[PBEsol] CuAuZnGeSe4 (space group I-4, tetragonal), on the lattice of CuAuZnGeS4: lowest zone-center optical phonon frequency (negative if imaginary) = -42.09 cm^-1